Calculated properties

r²SCAN on r²SCAN+rVV10 geometries run on vacuum-separated ZrO2 (101) slab containing 8 cation planes and constructed from the non-centrosymmetric orthorhombic structure (space group Pca2_1), polar axis c, with 5 H2O taken up on each face per 37 Å² cell (remark: not checked against measurements; includes the effect of the field from its faces' net charge; it may have no barrier to the lower form; only metastable) finished: excess energy per surface area (mean of both faces, relative to the crystal and free H2O at 0 K) = -0.638 J/m², energy relative to the bulk monoclinic (P21/c) phase and free H2O at 0 K = -134.5 meV per cation